First-principles data

[transition-state theory on r2SCAN+rVV10] clean Ru(0001) surface, pentakis(dimethylamido)tantalum adsorbed on a full inhibitor layer of (dimethylamino)trimethylsilane (bound by SiMe3(NMe2) → SiC5H14N* + ½ H2; 1.9 per nm²), less one molecule per cell,, surface cell area 1.57 nm² (remark: not checked against measurements; with estimated vibrations): Arrhenius activation energy of molecular desorption (250 °C) = 1.35 eV, log10 of the prefactor of molecular desorption in s⁻¹ (250 °C) = 19.6, log10 of the rate constant of molecular desorption in s⁻¹ (150 °C) = 3.5, log10 of the rate constant of molecular desorption in s⁻¹ (250 °C) = 6.6, log10 of the rate constant of molecular desorption in s⁻¹ (350 °C) = 8.7
[r2SCAN with HSE06 band edges] alpha-quartz SiO2 (P3221), Cr on Si's site, in the growth that favours it most, with chemical potentials relative to the elements of -4.49 eV for Cr and -6.86 eV for Si (remark: not checked against measurements): formation energy with Fermi level at valence band top (charge +1) = -0.73 eV, formation energy with Fermi level at valence band top (charge 0) = 1.40 eV, formation energy with Fermi level at valence band top (charge -1) = 6.49 eV, formation energy with Fermi level in mid gap = 1.40 eV
[a collision-limit estimate on ωB97M(2)//PBE0-D3(BJ)] gas-phase reaction XeF2 → XeF + F (remark: not checked against measurements): log10 of an upper bound on the high-pressure rate constant in s⁻¹ (200 °C) = -8.4, log10 of an upper bound on the high-pressure rate constant in s⁻¹ (300 °C) = -3.9, log10 of an upper bound on the high-pressure rate constant in s⁻¹ (400 °C) = -0.7
[rev-vdW-DF2] the reaction SiFI2* → SiI2* + F* on Si-terminated TaSi2(10-12) (remark: not checked against measurements): reaction energy (each species adsorbed separately) = 0.27 eV
[ωB97M-V/C-PCM//B3LYP-D4 with no outer waters] aqueous equilibrium [Co(HO2)2(H2O)3] + HO2⁻ ⇌ [Co(HO2)3(H2O)3]⁻, ligand, in any protonation state: peroxide (remark: the same calculation in ωB97M-V/SMD missed its lab check): log10 of the binding constant at 25 °C = 9.6
[r2SCAN ΔSCF on r2SCAN+rVV10 geometries] bare C54-TiSi2(001), C atom (bonded to 2 O and C, and to Si of the surface) of intact adsorbed CF3COOH, coverage 0.64 per nm² (remark: its lab check passed, but had no case like this; the thin slab distorts; the surface is metastable, as it has a lower form): core-level C 1s binding energy (from the Fermi level, calibrated to one measured line) = 287.72 eV
[LAK + Boltzmann transport with a constant mean free path] HfRuSi (P-62m, hexagonal), DFT-r2SCAN optimised crystal structure (remark: not checked against measurements): transverse orbital magnetoresistance Δρ/ρ (averaged over three axes, with field times mean free path at 100 T nm) = 1.8 %, transverse orbital magnetoresistance Δρ/ρ (averaged over three axes, with field times mean free path at 1000 T nm) = 58 %, longitudinal orbital magnetoresistance Δρ/ρ (averaged over three axes, with field times mean free path at 100 T nm) = 0.73 %, longitudinal orbital magnetoresistance Δρ/ρ (averaged over three axes, with field times mean free path at 1000 T nm) = 13 %
[rev-vdW-DF2] reaction MoH(Cp)* → Mo(Cp)* + H* on Si-terminated hexagonal MoSi2(10-11): Mo-H distance in the transition state (breaking bond) = 2.33 Å, magnitude of the transition state's imaginary frequency (rigid slab) = 934 cm-1, net Bader charge on the adsorbate in the transition state = -0.07 e, zero-point correction to the forward barrier = -0.08 eV
[HSE06] tetragonal (P42/nmc) ZrO2 with Si on 12.5% of the cation sites, the dopants occupying adjacent cation planes in turn, normal to the c axis of the polar phase, fully relaxed Zr28Si4O64 supercell (remark: the same calculation in r2SCAN+rVV10 missed its lab check; the tetragonal cell is distorted, and is tetragonal only on average): mean static permittivity (at fixed strain) = 28.9, lowest principal static permittivity (at fixed strain) = 19.1, middle principal static permittivity (at fixed strain) = 32.9, highest principal static permittivity (at fixed strain) = 34.7
[HSE06] SiO2/Al0.25Ga0.75N system (polar Al0.25Ga0.75N orientations), Al atom (bonded to 3 N at 1.81 to 1.83 Å; 1.1 Å into the Al0.25Ga0.75N from the interface at the metal face (0001) of Al0.25Ga0.75N) in a stack (remark: one small model of the interface): intrinsic-atomic-orbital (IAO) charge of Al (ground state) = 1.20 e
[PBEsol] BaTiO3 (P4mm), tetragonal perovskite structure, in tension along [001], other stresses relaxed (remark: in r2SCAN the structure is unstable, or nearly so, even before it's strained): true tensile stress (at 1% tensile strain) = 0.92 GPa, true tensile stress (at 2.5% tensile strain) = 1.99 GPa, true tensile stress (at 5% tensile strain) = 3.12 GPa, true tensile stress (at 7.5% tensile strain) = 3.73 GPa, true tensile stress (at 8.8% tensile strain) = 3.94 GPa, true tensile stress (at 10% tensile strain) = 4.02 GPa
[LAK on r2SCAN geometries] a-InGaZnO4 (cooling rate 3 K/ps), O atom (bonded to 2 In, 1 Ga and 1 Zn; 3.08 Å from the defect) at an O vacancy holding two H (charge 0; as two H on metals; the missing O was bonded to 1 In, 1 Ga and 2 Zn; nearest metals Ga at 1.9 Å, Zn at 2.2 Å, In at 2.4 Å, Zn at 2.5 Å and Ga at 3.5 Å) (remark: such values missed their lab check; a learned potential made the glass): quadrupole coupling C_Q of ¹⁷O = -2.22 MHz